First-principles data

Crystal, Space group, Case, Method, Remark, Result
"BSG (Si30B8O72, B:Si = 4:15)", -, "reaction Si-O + HF → Si-F + H-O of one molecule with one Si-O bond, attack on Si bonded to 4 O, cleaving one typical 1.63 Å bond to O that bridges 2 Si at 124°", PBE0-D3(BJ) on r2SCAN+rVV10 geometries, "barely checked against measurements; the glass is a bond-switching model; probably about 0.2 eV too low, to judge by coupled cluster on molecules; the highest of 2 saddles", saddle-point energy (isolated molecule + pristine glass taken as zero) 1.06 eV; barrier height from the molecule's lowest-energy configuration adjacent to the bond 1.42 eV
free-standing (101) slab of nonpolar orthorhombic (Pbcn) ZrO2 with 7 cation layers, -, "indexed with a = 5.0 Å, b = 5.6 Å, c = 5.2 Å, no adsorbates", one-shot HSE06 on r2SCAN+rVV10 orbitals and geometries, not checked against measurements, parent bulk phase energy with the monoclinic (P21/c) bulk set to zero 108.6 meV per cation
HfN, Fm-3m, "randomly distributed substitutional Mo on Hf sites, 6% of Hf sites, equivalent to 2.9 per 100 total lattice sites, no thermal vibrations, isotropic average", LDA + Kubo-Greenwood on PBEsol geometries, not checked against measurements, residual resistivity ρ_0 26.0 μΩ cm; specific residual resistivity of the defects ρ_0/c 9.0 μΩ cm per % of sites
CHCHC(ads) → CHC(ads) + CH(ads) on Mo(110), -, -, RPBE//rev-vdW-DF2, -, activation barrier relative to the adsorbed reactant 0.39 eV
P substituting for Al at the Σ5 (310)[001] symmetric tilt grain boundary in RhAl with the CsCl structure, -, one segregated atom for every 0.84 nm² of boundary, RPBE, not checked against measurements; the solute relaxes over 1 Å off that site, "segregation energy at the most stable site, relative to a substitutional site in bulk RhAl (negative = favorable segregation) -1.48 eV"
CoSi, P213, "freestanding 0.66 nm (100) film, thickness: 12 atomic layers, termination on both faces: Co/Si cut 0.87 Å above the next Co/Si layer, temperature: 300 K, current direction: less conductive in-plane <100>", RPBE on rescaled r2SCAN geometries, not checked against measurements; functionals differ widely on its moments; very sensitive to the Fermi level, ballistic conductance per unit width at E − E_F = -0.2 eV 3.23 G₀/nm; ballistic conductance per unit width at E − E_F = -0.1 eV 2.19 G₀/nm; ballistic conductance per unit width at E − E_F = +0.1 eV 3.57 G₀/nm; ballistic conductance per unit width at E − E_F = +0.2 eV 3.80 G₀/nm
Al, Fm-3m, "W_Al-N_i pair, pair at 2.08 Å in a cell of 108 lattice sites, no bridging host atoms, 3 Al in the first shell of N", PBEsol on rescaled r2SCAN geometries, "not checked against measurements; takes r2SCAN's k-mesh correction, which is too large for this functional; the interaction reaches far, so further shells and periodic images may matter", "E_bind (> 0 attractive, < 0 repulsive) -0.649 eV"
solid C22H49N3Si3 (SMILES C[Si](C)(C)N(C(=NC1CCCCC1)N([Si](C)(C)C)[Si](C)(C)C)C1CCCCC1), -, "molecular crystal, space group P-1, 2 formula units per primitive cell", rev-vdW-DF2, "this method missed its lab check on differences between like compounds; probably too high, as the crystal has no thermal expansion or disorder", entropy change from crystal to vapour at 298 K and a pressure of 1 bar 241 J/(mol K)